[r2SCAN] amorphous InGaZnO4, Ga atom (bonded to 5 O; 3.51 Å from the defect) at an O vacancy (charge 0; the missing O was bonded to 1 In, 1 Ga and 1 Zn; nearest metals Zn at 1.7 Å, Ga at 1.7 Å, In at 2.5 Å, Ga at 2.6 Å and In at 2.9 Å) (remark: such values missed their lab check; a learned potential made the glass; includes a lasting rearrangement of the glass): ⁷¹Ga quadrupolar coupling constant C_Q = -15.0 MHz, η (EFG) = 0.10
[r2SCAN+rVV10] Si(111), with one H on each top Si atom, after adsorbing 1.7 HCl per nm², 1.15 nm² cell (remark: a rebuilt layer, which a real surface needn't reach; this method missed its lab check on level shifts): vacuum-level shift ΔE_vac from the unmodified surface, with the slab-interior potential as reference = 0.47 eV
[r2SCAN+rVV10] Ag_2/α-Al₂O₃(0001) (clean surface), minimum-energy piled-up or vertical arrangement: shortest intracluster Ag–Ag distance = 2.53 Å, shortest distance to a surface O atom = 2.50 Å, q_B(cluster) = -0.03 e, sum of the Hirshfeld spin moments of the cluster atoms = 0.0 Bohr magnetons, cluster/support interaction energy with the isolated cluster kept at its adsorbed geometry (positive for attraction) = 1.14 eV
[PBEsol with a finer k-mesh on r2SCAN+rVV10 geometries] polar orthorhombic Hf₀.₅Zr₀.₅O₂(001) thin film (space group Pca2_1) with tantalum (001) top and bottom electrodes shorted together, monodomain ferroelectric 8 cation layers thick, bcc Ta strained to be commensurate with it, ordered cation sublattice, sharp interfaces, zero of polarization at cubic fluorite (remark: the same calculation in r2SCAN+rVV10 missed its lab check; includes any change in the interface's bonding): ΔΦ_B for electrons (P away from electrode − P toward electrode) = 0.30 eV
[r2SCAN+rVV10] hydroxylated (1̄11)-oriented monoclinic HfO₂ surface with 2.3 × 10¹⁴ terminal and 2.3 × 10¹⁴ bridging OH per cm², gain peak (mostly the O-H stretch of hydrogen-bonded OH bonded to two Hf; the higher in wavenumber of 2 such) in the infrared difference spectrum (after less before, reacting groups only, field normal to the surface, 20 cm-1 line width) of the step O-H* + Hf(OMe)4 → O-Hf(OMe)3* + MeOH, computational cell 1.3 nm² in area (remark: such values missed their lab check in r2SCAN+rVV10; the product may have lower forms): vibrational frequency in the harmonic approximation = 3475 cm^-1
[ωB97M-V//ωB97X-D3(BJ)] dissociation of gaseous SiHClI⁺ into SiClI and H⁺ (remark: not checked against measurements): 0 K dissociation energy = 7.89 eV
[HISS] wurtzite gallium nitride in P6₃mc, molybdenum substituting for gallium, total magnetic moment 1 μB for q = +2 and 2 μB for q = +1 (remark: such barriers missed their lab check, and real ones can be far lower): classical activation energy for electron capture at charge +2, from the CC diagram = 1.49 eV, activation barrier for capture of an electron at charge +2, Marcus model = 1.35 eV, hole capture barrier from Marcus theory (initial charge state +1) = 0.15 eV
[RPBE + defect scattering theory] NiAl in Pm-3m, Cu on Ni's site (remark: not checked against measurements): dilute-limit defect resistivity per at.% = 0.709 μΩ cm per at.%
[r2SCAN+rVV10//rev-vdW-DF2] side-chain bond scission in cyclo[C(C(C)(CH₃))CHCHC(CH₂)CHCH]* to form cyclo[C(C(C)(CH₂))CHCHC(CH₂)CHCH]* and H* on Ru(0001) (remark: not checked against measurements): energy of reaction with all species adsorbed separately = 0.02 eV
[harmonic transition-state theory on r2SCAN+rVV10//rev-vdW-DF2] cleavage of chlorine from surface-bound SiCl₃N(CH₃)₂, with SiCl₂N(CH₃)₂ and Cl both staying adsorbed, on Mo₃Si(110) terminated by silicon (remark: the same calculation in rev-vdW-DF2 missed its lab check on barriers): base-10 logarithm of the per-site reverse rate constant in s⁻¹ at 300 °C and unit coverages = -1.0, reactive sticking coefficient at 300 °C (log10) = -3.5
[DD-r2SCAN] α-quartz silica, carbon substituting for silicon, charge-state-specific ground-state geometry (remark: not checked against measurements): minimum principal component of the elastic dipole tensor for q = 0 (positive = expansive) = -10.0 eV, middle principal value of the elastic dipole tensor P_ij at q = 0 (positive = expands the crystal) = -7.9 eV, largest principal value of the elastic dipole tensor in charge state 0 (positive for lattice expansion) = -3.6 eV
[r2SCAN+rVV10] Rh adatom on Ta(110): minimum adatom–Ta distance at the TS of the lowest-barrier hop = 2.40 Å, perpendicular height at the transition state for the most favourable hop, referenced to the clean surface's highest atom = 1.83 Å, Bader charge at the saddle point of the lowest-barrier hop = -0.91 e, size of the adatom's Hirshfeld spin moment at the activated state of the easiest hop = 0.00 Bohr magnetons
[PBEsol] Be₅Hf in P6/mmm, r2SCAN-relaxed structure: ρλ along the a axis at constant λ = 17.5 ×10⁻¹⁶ Ω m², c-axis ρ₀λ figure of merit in the constant-mean-free-path approximation = 21.0 ×10⁻¹⁶ Ω m², ρ·λ (constant-MFP model, with ρ taken as 3/Tr σ) = 18.5 ×10⁻¹⁶ Ω m²
[r2SCAN with spin–orbit coupling + Boltzmann transport with a constant relaxation time] PtPb in P63/mmc, r2SCAN structure (remark: the same calculation in r2SCAN missed its lab check on Hall coefficients for a constant mean free path; the mean Hall coefficient's sign depends on the scattering that is assumed): normal Hall coefficient at 295 K (low field along a, negative for n-type conduction) = 0.138 ×10⁻¹⁰ m³/C, low-field ordinary R_H (295 K, H ∥ c) = -0.285 ×10⁻¹⁰ m³/C, direction-averaged initial slope dρ_H/dB of the ordinary Hall resistivity at 295 K (negative if electron-like) = -0.003 ×10⁻¹⁰ m³/C
[r2SCAN+rVV10] one Ru atom on free-standing monolayer 1H-WS2 with two neighbouring S vacancies in the upper face, at the transition state for passing through: h above the central plane of the sheet = 0.47 Å, Bader charge of Ru = -0.07 e, Hirshfeld spin moment of Ru = 0.00 Bohr magnetons, M_tot = 0 Bohr magnetons, shortest Ru-S distance = 2.33 Å, shortest Ru-W distance = 2.38 Å
[r2SCAN+rVV10] isolated Na atom on substrate-free 1T-PtS₂ single layer with a cross-layer S vacancy pair on nearest-neighbour top and bottom sites, at the relaxed adatom position: Bader charge of Na = 0.89 e, Hirshfeld spin moment of Na = 0.00 Bohr magnetons, M_tot = 1 Bohr magnetons, shortest Na-Pt distance = 2.98 Å
[B2GP-PLYP-D3(BJ)//ωB97X-D3(BJ)] gaseous Si(NHMe), name: (methylamido)silicon (remark: not checked against measurements; a ground state's spin is unsure; the ion is at best metastable): adiabatic electron affinity EA_ad = -0.02 eV, vertical detachment energy (VDE) of the anion = 0.22 eV
[r2SCAN+rVV10] Ir(111), with a quarter layer of O in fcc hollows (2×2), reaction Pt(MeCp)Me3 → C9H15Pt* + H* (dissociative adsorption), slab model with a 1.02 nm² lateral cell: zero-point energy correction to the activation energy from the adsorbed state = -0.15 eV, ZPE contribution to the saddle-point energy relative to the separated reactants = -0.15 eV, zero-point vibrational energy (ZPVE) correction to the adsorption energy of the reactant before it reacts = 0.00 eV, zero-point vibrational energy (ZPVE) correction to the reaction energy of the product relative to the separated reactants = -0.12 eV
[ωB97M-V//ωB97X-D3(BJ)] dissociative electron ionisation of an isolated TaCl₄Br molecule giving neutral TaCl₃Br, Cl⁺ and 2 outgoing electrons (remark: not checked against measurements): E_th (thermochemical, 0 K) = 16.48 eV
[PBEsol + Boltzmann transport with electron-phonon scattering] CaF2-type cobalt disilicide (remark: the same calculation in r2SCAN missed its lab check): electron-phonon resistivity ρ_e-ph at T = 295 K = 8.92 μΩ-cm, λ_mfp at 295 K, from ρλ/ρ_e-ph = 10.3 nm
[r2SCAN on r2SCAN+rVV10 geometries] clean TiN(100) slab, surface Ti atom (bonded to 5 N, and to Cl of the adsorbate; 0.1 Å below the adsorbate-free surface's top heavy atom; one of 3 alike) beside reacted SiCl4 (split into Cl3Si (on Ti) and Cl (on Ti)), coverage = 0.86/nm2 (remark: other products may be lower): net Bader charge of the titanium atom in the ground state = 1.87 e, Bader charge of Ti with the core hole (hole charge included) = 1.49 e, max–min spread in initial-state Ti 2p3/2 chemical shifts among like atoms = 0.34 eV
[rev-vdW-DF2] one Cl atom filling a single Sc vacancy 0.2 Å beneath the Al/Sc-terminated (111) facet of Al₃Sc, relaxed Cl position: off-site (remark: this method missed its lab check on pure metals): Cl_Sc defect formation energy with chemical potentials fixed by gas-phase HCl minus ½ H₂ for Cl and the elemental solid for Sc = 0.70 eV, energy change on moving the impurity to this site from an equivalent site 4.9 Å below the surface = -3.30 eV
[r2SCAN on geometries relaxed in each spin] gaseous RhF6, from the crystal with space group Pnma, 4 formula units per primitive cell, hypothetical packing copied from the Ir analogue: energy of the S = 1/2 state relative to the S = 3/2 state = 44 kJ/mol
[HSE06] V_O defect in the interface region of HfO₂ on Si(001), 6.6 Å deep in a-HfO₂ on the lower Si(001) face, interface 2, 3 Hf neighbours (remark: one site in one model): net spin moment, q = +2 = 0.00 Bohr magnetons, shortest Hf–Hf internuclear distance across the vacancy with defect charge q = +2 = 3.37 Å
[ωB97M-V//ωB97X-D3(BJ)] gas-phase dissociation EtOH → OEt + H, parent molecule: ethanol (remark: not checked against measurements; a structure keeps a stray imaginary mode): D_0 = 4.32 eV
[RPBE on r2SCAN+rVV10 geometries] one Na atom on free-standing monolayer 1H-MoS2 with two S vacancies, one in each face and as close as they can be, at 2% biaxial tension (remark: the same calculation in r2SCAN+rVV10 missed its lab check): E_ads at the most favorable site, referenced to the isolated atom, positive for binding = 2.01 eV, transition-state energy relative to the isolated atom, for passage through the sheet = 3.26 eV, energy change from an adatom on the pristine sheet to the most stable site = -0.82 eV, energy relative to an adatom on the pristine sheet at the transition state for passing through = 4.45 eV
[HSE06] GeSi3 in P-4m2, S on Ge's site, an ordered alloy (remark: a less sure level; a charge may not be stable; this method missed its lab check): ε(2+/1+) − E_v = 0.42 eV, E_c − ε(2+/1+) = 0.51 eV
[transition-state theory on optB88-vdW//r2SCAN+rVV10] Cu2O(100) with 5.6 bridging OH per nm² (a model of copper's native oxide), bis(ethylcyclopentadienyl)ruthenium adsorbed on a full inhibitor layer of acetylacetone (enol) (bound by Hacac + OH* → C5H7O2* + H2O; 2.8 per nm²), 1.43 nm² cell (remark: not checked against measurements; with estimated vibrations): lg(k_des/s⁻¹), molecular desorption, T = 150 °C = 9.7, lg(k_des/s⁻¹), molecular desorption, T = 250 °C = 11.3, lg(k_des/s⁻¹), molecular desorption, T = 350 °C = 12.4
[harmonic transition-state theory on rev-vdW-DF2] the reaction Rh(CH3)Cl2* → RhCl2* + CH3* on Rh(111) (remark: this method missed its lab check on barriers): log10 k_f(200 °C) in s⁻¹ = 9.2, log10 k_f(300 °C) in s⁻¹ = 9.7, log10 k_f(400 °C) in s⁻¹ = 10.0, base-10 logarithm of the per-site reverse rate constant in s⁻¹ at 300 °C and unit coverages = 8.2
[HISS] V_O defect in the interface region of SiO₂ on Si(001), 0.0 Å into the Si from interface 1, total charge +1, reaction: Si-H-Si → Si-Si + H on a nearby anion (remark: one path at one site in one model; more than one step, with one saddle converged; not checked against measurements): forward reaction barrier = 1.71 eV, reverse reaction barrier = 1.37 eV
[r2SCAN-D4//PBE0-D3(BJ)] gas-phase reaction SnMe4 + H2S → SnMe3(SH) + CH4 (remark: not checked against measurements; the barrier from the reactants' complex may be much higher): single-step enthalpy barrier at 298 K from separated reactants = 123.6 kJ mol⁻¹
[PBEsol] a single N adatom on graphene (remark: the same calculation in r2SCAN+rVV10 missed its lab check on barriers): minimum activation energy for surface diffusion by hopping = 1.050 eV